Simulation summary

[r²SCAN ΔSCF on r²SCAN+rVV10 geometries] clean Ir(111) surface, surface Ir atom (bonded to 9 Ir, and to 2 O of the adsorbate; 0.1 Å above the adsorbate-free surface's top heavy atom) beside the adsorbed product of the step O2 → O* + O* (O2 dissociates at its O-O bond), 0.98 nm⁻² coverage (remark: the product may have lower forms): Ir 4f7/2 core-level binding energy (CLBE, Fermi-level reference, aligned to one measured peak) = 60.82 eV, Ir 4f7/2 binding energy shift relative to the substrate peak = 0.01 eV, initial-state term of ΔEB(Ir 4f7/2) relative to the substrate line = -0.01 eV, final-state contribution to the Ir 4f7/2 core-level shift relative to the substrate peak = 0.02 eV